Formula  Space group  Case  Theory  Remark  γ_surf [J/m^2]
TaIr3  R-3m  (0001)-oriented surface, t_film = 17.8 Å  rev-vdW-DF2  doubtful: it includes the strain energy of another functional's geometry  2.99
CoPtPdNi  I-4m2  (100)-oriented surface, t_film = 3.8 Å  BLYP  doubtful: it includes the strain energy of another functional's geometry  1.18
Hf3ZrCo2  Pmc21  (110)-oriented surface, t_film = 3.8 Å  PET-OMat-S (machine-learned potential)  -  1.86
RbNa4I5  C2/m  (100) surface, 13.4 Å film  HISS+SOC  doubtful: it includes the strain energy of another functional's geometry  0.18
Tl2HgGeTe4  I-42m  (001) surface, 10.5 Å film  hybrid DFT (HSE06)  doubtful: it includes the strain energy of another functional's geometry  0.49
V6W5Mo  Immm  (001)-oriented surface, t_film = 12.9 Å  BEEF-vdW  doubtful: it includes the strain energy of another functional's geometry  3.03
Cd3ZnS2Te2  P3m1  (11-20)-oriented surface, t_film = 6.4 Å  PBEsol+D3(BJ)  doubtful: it includes the strain energy of another functional's geometry  0.57
Fr2VOF5  I4mm  (100)-oriented surface, t_film = 6.3 Å  PET-MAD-S 1.6 (machine-learned potential)  -  0.24
Ti3GaAl2  C2/m  (100)-oriented surface, t_film = 4.2 Å  DFT (PBEsol)  -  2.30
In4AlN3P2  R3m  (11-20) surface, 3.7 Å film  DFT (PBEsol)  -  0.44
Sc6MnGa5  Immm  (001)-oriented surface, t_film = 13.9 Å  DFT (r2SCAN)  -  1.31
Pt2AuTe3  P-3m1  (0001)-oriented surface, t_film = 5.1 Å  r2SCAN+SOC  doubtful: it includes the strain energy of another functional's geometry  0.25
SrMgSn  Pnma  (100)-oriented surface, t_film = 12.1 Å  SCAN+rVV10  doubtful: it includes the strain energy of another functional's geometry  1.08
CaCoNiGe2  I-4m2  (100)-oriented surface, t_film = 5.9 Å  hybrid DFT (HSE06)  doubtful: it includes the strain energy of another functional's geometry  1.31
YScN2  C2/m  (010)-oriented surface, t_film = 14.9 Å  PET-MAD-S 1.6 (machine-learned potential)  -  2.40
ZnAlAsS  R3m  (11-20)-oriented surface, t_film = 5.9 Å  hybrid DFT (HSE06)  -  0.66
Hf4SnC2Se  P-6m2  (11-20)-oriented surface, t_film = 8.4 Å  optPBE-vdW  doubtful: it includes the strain energy of another functional's geometry  2.10
CaCu2Al2  P4/nmm  (100)-oriented surface, t_film = 6.2 Å  AM05  -  1.34
niobium tetratelluride  P4/mcc  (100)-oriented surface, t_film = 19.5 Å  HISS+SOC  -  0.10
BeCu2I4  I-42m  (101) surface, 5.3 Å film  DFT (r2SCAN)  -  0.12
Ti2FeCoSb2  I-42d  (110) surface, 6.2 Å film  DFT (PBEsol)  -  1.88
RbCuO2  Cmcm  (100)-oriented surface, t_film = 4.9 Å  DFT (r2SCAN)  -  0.22
AlB2As3  I-4m2  (100)-oriented surface, t_film = 8.9 Å  DFT (r2SCAN)  -  1.01
ScCoC2  P4/nmm  (100)-oriented surface, t_film = 11.6 Å  DFT (LDA)  doubtful: it includes the strain energy of another functional's geometry  2.81
VCo2NiSi5  P3m1  (11-20)-oriented surface, t_film = 7.5 Å  DFT (r2SCAN)  -  2.10
La6SbBi5  C2/m  (010)-oriented surface, t_film = 6.9 Å  DFT (PBEsol)  -  0.99
PdAuIn4  P4/mmm  (101)-oriented surface, t_film = 14.9 Å  LDA (VWN)  doubtful: it includes the strain energy of another functional's geometry  0.86
Mg3Zr4  P63/m  (0001)-oriented surface, t_film = 12.4 Å  mBEEF  doubtful: it includes the strain energy of another functional's geometry  1.26
Ca6Pd5Ag  Cmmm  (010) surface, 22.3 Å film  r2SCAN-L  doubtful: it includes the strain energy of another functional's geometry  0.74
Zr5Ru  C2/m  (100)-oriented surface, t_film = 15.4 Å  DFT (r2SCAN)  -  1.61
FeCu2Al4  I4/mmm  (101)-oriented surface, t_film = 11.5 Å  DFT (r2SCAN)  -  1.64
YAgSn  P63mc  (10-10) surface, 4.0 Å film  DFT (r2SCAN)  -  1.22